DFT results

## Mg3SiO4F2 norbergite
r²SCAN, of the electrons alone, at long wavelengths results
refractive index: 1.567
birefringence: 0.024
expt.: refractive index = 1.573 (norbergite, at 589 nm)

## Ti2MoGa in Fm-3m, #225
anisotropic Eliashberg theory in PBEsol results
superconducting temperature by anisotropic Eliashberg theory: 0.0 K

## La6PtZn2 in P-62m, #189
GGA-PBEsol results
volume: 28 Å³ per atom

## NaSbTe2 in Fd-3m, #227
r²SCAN results
electronic permittivity: 13.89
lowest optical vibration at Γ: 39 cm⁻¹
highest vibration at Γ, with the longitudinal shift: 165 cm⁻¹
mean frequency of the polar vibrations: 42 cm⁻¹

## Zr4PdZn in Cmmm, #65, wavelength: 633, thickness: 10
GGA-PBE results
mean absorption of a small sphere in water from 700 to 1350 nm: 4.0 μm² per μm³
mean ε2 of the transitions between bands from 800 to 2500 nm: 46.4

## Mg2Hf in I4/mmm, #139
r²SCAN results
volume: 22 Å³ per atom

## ThOs(CN)6 in P312, #149
r²SCAN results
electronic permittivity: 3.41

## stannous monofluorophosphate in Pnma, #62
HSE results
calculated least direct gap: 4.91 eV

## Ag3NbSbO2(PO4)3 in Cc
HSE results
calculated band gap: 2.8 eV

## RbFeS2 in Immm, #71
HSE results
calculated least direct gap: 2.60 eV

## Ca2Au2PbBi in P3m1, #156
isotropic Eliashberg theory in PBEsol results
superconducting temperature by isotropic Eliashberg theory: 0.0 K

## HfN in P63/mmc
r²SCAN results
density: 13.32 g/cm³
states at Fermi level: 0.298 per eV per atom
expt.: HfN (NaCl type, Fm-3m): density = 13.936 g/cm³ (powder, 302 K, X-ray diffraction)

## NaCaBi in P4/nmm, #129
HSE results
formation energy: -0.7 eV per atom

## 2H-copper aluminum dioxide in P63/mmc, #194
r²SCAN results
formation energy: -2.3 eV per atom

## PbSnTa2S4 in P-3m1, #164
isotropic Eliashberg theory in PBEsol results
superconducting temperature by isotropic Eliashberg theory: 0.0 K

## KNaH2 in R-3m, #166
r²SCAN results
volume: 18 Å³ per atom

## LiMgIrH6 in F-43m, #216, without spin polarization
r²SCAN results
calculated band gap: 3.9 eV

## Ti3Ga5 in Pmmm, #47
r²SCAN results
volume: 15 Å³ per atom

## Bi2TeS2 in R3m, #160
HSE06+D3 results
calculated least direct gap: 1.08 eV
density: 7.38 g/cm³
energy above competing phases: 27 meV/atom

## LiNb2S4 in R-3m, #166
r²SCAN+rVV10 results
net magnetic moment: 0.0 μB per atom

## KCuSe in P63/mmc, #194
r²SCAN+rVV10 results
density: 4.27 g/cm³
energy above competing phases: 11 meV/atom
cohesive energy: 3.39 eV/atom

## Cs2KLuF6 in Fm-3m, #225
r²SCAN+rVV10 results
remark: without LO-TO splitting
highest zone-center phonon frequency: 511 cm⁻¹

## molybdic anhydride in Pc, #7
HSE results
calculated band gap: 3.7 eV
expt.: MoO3 (Pnma): optical gap = 3.05 eV (direct edge, optical spectra)

## BaHf2SnO6 in R3m
r²SCAN+rVV10 results
volume: 14 Å³ per atom